DFT results

Q: What does r2SCAN+rVV10 give for a free-standing (011) slab of polar orthorhombic (Pca21) HfO₂ with 12 cation layers (uncapped clean surfaces, c-axis polar) (remark: not checked against measurements; it may have no barrier to the lower form; only metastable; the k-mesh can miss a band edge)?
A: The ionisation energy EI on the P+ side is 3.28 eV, the ionisation energy I of the surface with negative bound charge is 6.31 eV, the electron affinity (positive polarization face) is 1.71 eV, the Eea (negatively polarised face) is 4.74 eV and the calculated band gap (counting any surface states) is 1.57 eV.

Q: What does r2SCAN+rVV10 give for a free-standing ZrO₂ slab (parent phase: tetragonal P42/nmc, orientation: (110), cation layers: 6) (1 oxygen per 26 Å² of each face exchanged for 2 chlorine apiece, indices for lattice parameters 3.6, 3.6 and 5.2 Å) (remark: not checked against measurements; it may have no barrier to the lower form; only metastable; the k-mesh can miss a band edge)?
A: The depth of the valence band maximum below the higher of the two surface vacuum levels is 7.73 eV, the surface ionization potential on the side where the vacuum level lies lower is 7.70 eV, the EEA on the high-vacuum-level side of the film is 4.45 eV, the electron affinity χ at the face with the lower vacuum level is 4.42 eV and the calculated band gap (counting any surface states) is 3.28 eV.

Q: What does r2SCAN+rVV10 give for a freestanding Hf₀.₅Zr₀.₅O₂ membrane with (010) faces and 6 cation layers, derived from the monoclinic P21/c polymorph (1 HCl adsorbed on each side of the slab per 27 Å² cell, alternating Hf and Zr cation planes) (remark: not checked against measurements; sensitive to the arrangement of H; the k-mesh can miss a band edge)?
A: The depth of the valence band maximum below the higher of the two surface vacuum levels is 7.97 eV, the surface ionization potential on the side where the vacuum level lies lower is 7.93 eV, the EEA on the high-vacuum-level side of the film is 3.97 eV, the electron affinity χ at the face with the lower vacuum level is 3.93 eV and the calculated band gap (counting any surface states) is 3.99 eV.